DFT results

Task: estimate the BLYP result for BaGa6 in P4/mmm.
Answer: density of states within about 0.2 eV of the Fermi level 0.401 states/eV per atom

Task: estimate the DFT-HSE06 result for Co3CuAl2 in P4mm (+1.5% biaxial strain in the (001) plane).
Answer: density of states within about 0.2 eV of the Fermi level 0.283 states/eV per atom, spin polarisation near the Fermi level -21.57 %, largest spin moment on one atom 1.867 μB, energy relative to the unstrained cell 0.330 meV/atom and mean in-plane stress, positive in tension 0.978 GPa